## orthorhombic ordered In0.5Ga0.5Sb [#26], (110) slab, 15.4 Å thin film
r²SCAN results
electron affinity: 3.9 eV